Within r²SCAN, a tungsten divacancy (V_W–V_W) in 2H-WSe2 [P63/mmc] (2H structure, lattice parameters fixed at measured values, net charge 0) (remark: such values missed their lab check, which had only other elements) is found to have an initial-state ΔE_B(Se 3d), defective minus perfect crystal, for a single atom 3.5 Å from the defect centre (lower signed value of 2 site types there) of -0.78 eV, an initial-state chemical shift of the selenium 3d binding energy, referenced to the perfect lattice, for the atom with the higher value of 2 distinct kinds lying 3.5 Å from the centre of the defect of -0.41 eV, an initial-state ΔE_B(Se 3d), defective minus perfect crystal, for a single atom 3.8 Å from the defect centre (lower signed value of 2 site types there) of -0.44 eV, an initial-state chemical shift of the selenium 3d binding energy, referenced to the perfect lattice, for the atom with the higher value of 2 distinct kinds lying 3.8 Å from the centre of the defect of 0.12 eV, an initial-state chemical shift of the selenium 3d binding energy for one atom 3.9 Å from the centre of the defect, referenced to the perfect lattice of -0.66 eV and an initial-state chemical shift of the tungsten 4f binding energy for one atom 4.0 Å from the centre of the defect, referenced to the perfect lattice of 0.19 eV.